GGA-PBEsol gives Au2V [Cmcm] (ε_[100] = -4.5%, uniaxial) a first-shell Au bond distance (max.) of 2.799 Å and a mean transverse strain ε_trans of 1.424 %. r²SCAN predicts that BiIn2Au8 [P-1] ((100)-plane biaxial strain: +0.8%) has a first-shell Au bond distance (max.) of 3.286 Å.